Compound	Case	Theory	Remark	Result
InGaZnO4 (R3m) with [Nb_In] = 7.7×10²⁰ cm⁻³ (6.25% of all In sites)	layered host with Ga and Zn in separate planes, neutral periodic dopants, undoped r2SCAN lattice kept, Wyckoff site symmetry 3m, no SOC	TASK on r2SCAN geometries	not checked against measurements; another form is close in energy, and other methods may prefer it; dopant states pin the Fermi level, so the carrier count is an estimate	first moment of the lowest majority-spin Nb d conduction-band level above the VBM 3.54 eV; bottom of the lowest majority-spin Nb d level in the conduction band, above the valence band edge 3.54 eV; top of the lowest Nb d level for majority spin inside the conduction band, VBM-referenced 3.54 eV; electron filling of the lowest-lying majority-spin niobium d level within the conduction band 1 %; percentage of the lowest majority-spin Nb d level in the conduction band residing on Nb 75 %
HfO2 (Pca2₁) doped with Ce at 6.25% of the cation sublattice	ε = +3% (biaxial), (001) film, Hf30Ce2O64 SQS supercell, uniform P reversal, spacer and polar layers trading places	HSE06 on r2SCAN+rVV10 geometries	-	calculated VBM–CBM gap (at the transition state) 3.87 eV